Simulation summary

PET-MAD-S 1.6 (machine-learned potential) predicts that Ba2SbNbS6 in P-3m1 has a second-order elastic constant C11 of 66.25 GPa, a second-order elastic constant C12 of 24.49 GPa, a second-order elastic constant C13 of 6.92 GPa, a second-order elastic constant C33 of 49.83 GPa and a second-order elastic constant C44 of -7.74 GPa.

PBE predicts that LaAlO3 (lanthanum aluminum oxide) in P3m1 (remark: doubtful: the cell is unstable against strain in DFT) has a second-order elastic constant C11 of 152.3 GPa, a second-order elastic constant C12 of 116.1 GPa, a second-order elastic constant C13 of 48.50 GPa, a second-order elastic constant C33 of 56.58 GPa and a second-order elastic constant C44 of 28.97 GPa.

MACE-MPA-0 (machine-learned potential) predicts that B2 PtAl in Pm-3m has a second-order elastic constant C11 of 141.7 GPa, a second-order elastic constant C12 of 204.6 GPa and a second-order elastic constant C44 of 71.81 GPa.

SevenNet-0 (machine-learned potential) gives Ni3Si5As in P3m1 a second-order elastic constant C11 of 173.4 GPa, a second-order elastic constant C12 of 154.7 GPa, a second-order elastic constant C13 of 134.9 GPa, a second-order elastic constant C33 of 191.4 GPa and a second-order elastic constant C44 of -1.05 GPa.

PET-OMat-S (machine-learned potential) gives intermetallic CuNb in Pm-3m a second-order elastic constant C11 of 135.0 GPa, a second-order elastic constant C12 of 170.9 GPa and a second-order elastic constant C44 of 61.49 GPa.

PET-OMat-S (machine-learned potential) gives CPb3 in P-4m2 a second-order elastic constant C11 of 73.38 GPa, a second-order elastic constant C12 of 17.45 GPa, a second-order elastic constant C13 of 31.85 GPa, a second-order elastic constant C33 of 90.88 GPa and a second-order elastic constant C44 of -3.46 GPa.

GFN1-xTB (tight binding) gives SnSi3 (tin silicide) in P3m1 (in the unit cell of GeSi3) a second-order elastic constant C11 of 145.2 GPa, a second-order elastic constant C12 of 87.27 GPa, a second-order elastic constant C13 of 75.32 GPa, a second-order elastic constant C33 of 184.3 GPa and a second-order elastic constant C44 of -5.46 GPa.

PBE predicts that Ca2ZrTiO6 in P4mm has a second-order elastic constant C11 of 215.7 GPa, a second-order elastic constant C12 of 58.55 GPa, a second-order elastic constant C13 of 72.39 GPa, a second-order elastic constant C33 of 53.84 GPa and a second-order elastic constant C44 of -0.26 GPa.

SevenNet-0 (machine-learned potential) gives Zn3BN3 in P4/mmm a second-order elastic constant C11 of 283.6 GPa, a second-order elastic constant C12 of 78.15 GPa, a second-order elastic constant C13 of 81.48 GPa, a second-order elastic constant C33 of 274.1 GPa and a second-order elastic constant C44 of 51.67 GPa.

PBE predicts that Na2O (sodium oxide) in Pn-3m (in the unit cell of Ag2O) has a second-order elastic constant C11 of 40.11 GPa, a second-order elastic constant C12 of 54.82 GPa and a second-order elastic constant C44 of 11.11 GPa.

CHGNet 0.3.0 (machine-learned potential) predicts that In6CrO12 (indium chromium oxide) in R-3 has a second-order elastic constant C11 of 131.9 GPa, a second-order elastic constant C12 of 126.7 GPa, a second-order elastic constant C13 of 88.90 GPa, a second-order elastic constant C33 of 161.6 GPa and a second-order elastic constant C44 of 37.20 GPa.

PBEsol gives Li2MgSb in P63/mmc (remark: doubtful: the cell is unstable against strain in DFT) a second-order elastic constant C11 of 31.76 GPa, a second-order elastic constant C12 of 55.19 GPa, a second-order elastic constant C13 of 9.43 GPa, a second-order elastic constant C33 of 57.79 GPa and a second-order elastic constant C44 of 13.96 GPa.

PET-MAD-S 1.6 (machine-learned potential) predicts that Mo3AgS3 (molybdenum silver sulfide) in P63/m has a second-order elastic constant C11 of 65.05 GPa, a second-order elastic constant C12 of 44.68 GPa, a second-order elastic constant C13 of 32.88 GPa, a second-order elastic constant C33 of 265.5 GPa and a second-order elastic constant C44 of -19.17 GPa.

PBEsol predicts that half-Heusler HfNiSi (remark: doubtful) has a second-order elastic constant C11 of 294.2 GPa, a second-order elastic constant C12 of 104.8 GPa, a VRH Poisson's ratio of 0.264 and a longitudinal sound velocity vl (polycrystalline) of 5.603 km s⁻¹.

PET-OMat-S (machine-learned potential) gives intermetallic Ni3Ag in Fm-3m a second-order elastic constant C11 of 139.3 GPa, a second-order elastic constant C12 of 173.0 GPa and a second-order elastic constant C44 of 88.29 GPa.

PET-OMAD-S (machine-learned potential) gives B1-MoN in Fm-3m (remark: doubtful: the cell is unstable against strain in DFT) a second-order elastic constant C11 of 501.6 GPa, a second-order elastic constant C12 of 163.8 GPa and a second-order elastic constant C44 of -24.94 GPa.

SevenNet-0 (machine-learned potential) gives Sr2ZrGeS6 in P-3m1 a second-order elastic constant C11 of 66.52 GPa, a second-order elastic constant C12 of 33.57 GPa, a second-order elastic constant C13 of 15.25 GPa, a second-order elastic constant C33 of 86.59 GPa and a second-order elastic constant C44 of -20.89 GPa.

PET-OMat-S (machine-learned potential) gives PbZnS2 (lead zinc sulfide) in P3m1 a second-order elastic constant C11 of 65.97 GPa, a second-order elastic constant C12 of 26.68 GPa, a second-order elastic constant C13 of 19.00 GPa, a second-order elastic constant C33 of 46.73 GPa and a second-order elastic constant C44 of -12.62 GPa.

PBE predicts that SbGaAs2 in R3m (remark: doubtful: the cell is unstable against strain in DFT) has a second-order elastic constant C11 of 80.94 GPa, a second-order elastic constant C12 of 26.00 GPa, a second-order elastic constant C13 of 8.00 GPa, a second-order elastic constant C33 of 15.56 GPa and a second-order elastic constant C44 of -6.17 GPa.

PET-OMat-S (machine-learned potential) gives ScAl4BN6 in P3m1 a second-order elastic constant C11 of 164.3 GPa, a second-order elastic constant C12 of 274.3 GPa, a second-order elastic constant C13 of 100.3 GPa, a second-order elastic constant C33 of 384.6 GPa and a second-order elastic constant C44 of 52.28 GPa.

MACE-MPA-0 (machine-learned potential) gives AuSbTe2 in R-3m a second-order elastic constant C11 of 65.11 GPa, a second-order elastic constant C12 of 46.06 GPa, a second-order elastic constant C13 of 40.97 GPa, a second-order elastic constant C33 of 76.61 GPa and a second-order elastic constant C44 of 4.72 GPa.

CHGNet 0.3.0 (machine-learned potential) gives alpha-Ge (at 3 GPa) a second-order elastic constant C11 of 75.78 GPa, a second-order elastic constant C12 of 71.90 GPa and a second-order elastic constant C44 of 0.20 GPa. Experimentally, Ge (Fd-3m) at ambient pressure has a C11 of 129.2 GPa (single crystal, 293 K, ultrasonic) and a C12 of 48.3 GPa (single crystal, 298 K). Experimentally, Ge (diamond, Fd-3m) at ambient pressure has a C44 of 68.3 GPa (298 K, ultrasound).

PET-OMat-S (machine-learned potential) gives MnNiPI in P3m1 a second-order elastic constant C11 of 66.91 GPa, a second-order elastic constant C12 of 40.59 GPa, a second-order elastic constant C13 of 7.03 GPa, a second-order elastic constant C33 of 61.37 GPa and a second-order elastic constant C44 of -60.42 GPa.

SevenNet-0 (machine-learned potential) gives WNb2CrN4 in P-3m1 (remark: not the ground state) a second-order elastic constant C11 of 356.7 GPa, a second-order elastic constant C12 of 310.0 GPa, a second-order elastic constant C13 of 197.1 GPa, a second-order elastic constant C33 of 494.2 GPa and a second-order elastic constant C44 of -65.27 GPa.